Computed values

The reaction Cl* + H* → HCl(g) (recombinative desorption; both atoms leave one Si atom) with both atoms from the first of two neighbouring top atoms that aren't dimerised (SiH-Cl and SiH-H) on otherwise H-terminated Si(001)-2×1 with +3.0% in-plane strain (slab model with a 2.51 nm² lateral cell) was studied in HSE06-D3(BJ)//r²SCAN+rVV10 (remark: r2SCAN+rVV10 missed its lab check on barriers), where its forward activation energy equals 2.74 eV and its reverse reaction barrier relative to the adsorbed product state equals 0.53 eV. The etch step (*O)SiF3 + CF4(g) → *OCF3 + SiF4(g) (CF4 breaking the last Si-O back bond; once the site has reacted with 2 HF) on amorphous SiO2 with 4.1 OH per nm² (at the Si that starts bonded to F at 1.56, F at 1.57, F at 1.57 and O at 1.60 Å, whose 1.60 Å bond breaks, 1.45 nm² cell) was studied in HSE06-D3(BJ)//r²SCAN+rVV10 (remark: r2SCAN+rVV10 missed its lab check on barriers; one patch of a glass that a learned potential made; one site of one small amorphous model; the surface is metastable, as it has a lower form), where its energy barrier from the adsorbed reactants to the transition state equals 2.99 eV, its ΔE‡ measured from the separated reactants equals 2.82 eV, its activation energy of the reverse reaction starting from the adsorbed products equals 2.86 eV and its overall Ea (max. rise from any state to a later one, incl. desorption) equals 2.99 eV.